TiSe2 (P-3m1), on the lattice of SnSe2; optB88-vdW; lowest optical phonon at the zone centre (negative if imaginary): -82.91 cm⁻¹
Sc2AlInN4 (#74); DFT (PBEsol); longest distance from N to its first shell of neighbours: 2.319 Å